Computed values

When the lead cadmium iodide Pb3CdI8 (P3m1) is calculated with r2SCAN+rVV10, the V/N is 42.1 Å³ per atom.
When the potassium yttrium protactinium oxide KY2PaO6 (P-3m1) is calculated with r2SCAN+rVV10, the V/N is 14.4 Å³ per atom.
We ran HSE06 on the scandium indium oxide ScInO3 (R3c) and found that its V/N is 12.2 Å³ per atom.
We ran r2SCAN on Zr2CO2 (P-3m1) and found that its V/N is 12.0 Å³ per atom.
We ran r2SCAN on TaPtAl (F-43m) and found that its V/N is 18.3 Å³ per atom.
We ran r2SCAN+rVV10 on Ta17Se3S4 (C2/m) and found that its V/N is 17.7 Å³ per atom.
We ran r2SCAN on TiNbWBi intermetallic (P4/nmm) and found that its V/N is 20.5 Å³ per atom.
When the indium aluminum arsenide InAl2As3 (Cc) is calculated with r2SCAN+rVV10, the V/N is 24.3 Å³ per atom.